- low-density a-InGaZnO$_4$ (ρ = 4.75 g/cm³), O atom (bonded to 2 In and 1 Ga at 1.90 to 2.12 Å), defect-free, quenched sample 4: LAK on r2SCAN geometries (remark: such values missed their lab check; a learned potential made the glass) nuclear quadrupole coupling constant C_Q of ¹⁷O 5.25 MHz
- In-Ga-Zn oxide (amorphous, 2:1:1 metal atomic ratio), O atom (of a hydroxyl; neighbours In at 2.13 Å (which has 5 O), In at 2.13 Å (6 O), In at 2.53 Å (3 O); H at 1.005 Å; 1.0 Å from the defect) at interstitial H (charge -1; as a hydroxyl; nearest metals In at 2.6 Å, In at 2.6 Å, Ga at 2.6 Å, In at 3.0 Å and In at 3.1 Å): HSE06 on r2SCAN geometries (remark: such values missed their lab check; a learned potential made the glass; it may ionize in a larger cell; metals trap two of the electrons, and in HSE06 such forms are almost never as stable as charge +1; includes a lasting rearrangement of the glass) nuclear quadrupole coupling constant C_Q of ¹⁷O -3.96 MHz, electric field gradient asymmetry parameter 0.52
- In-Ga-Zn oxide (amorphous, 3:1:2 metal atomic ratio), O atom (bonded to 3 In at 2.03 to 2.08 Å), defect-free, quenched sample 3: HSE06 on r2SCAN geometries (remark: such values missed their lab check; a learned potential made the glass) nuclear quadrupole coupling constant C_Q of ¹⁷O 5.21 MHz